Formula	Symmetry	System	Functional	Remark	Quadrupole coupling eQVzz/h of ¹¹⁵In [MHz]	Net spin on the atom (in its Voronoi cell) [electrons]
bixbyite In₂O₃	-	point defect Al(In), charge +1, spin 1/2, on the In site with 6 O at a mean 2.19 Å, about C2 symmetry, nucleus: In with 6 O at 2.13 to 2.25 Å, 4.21 Å from the atom with the most spin, mean of 2 alike	r2SCAN on HSE06 geometries	-	-97.5	0.000
InGaZnO₄	P2/m	point defect S(O), Ga and Zn ordered in rows, charge +1, spin 1/2, on the O site with 2 Ga and 2 Zn at a mean 2.03 Å, about Cs symmetry, nucleus: In with 6 O at 2.14 to 2.24 Å, 4.64 Å from the atom with the most spin, mean of 2 alike	DD-PBE0 on HSE06 geometries	this charge is never the stable one	201	0.000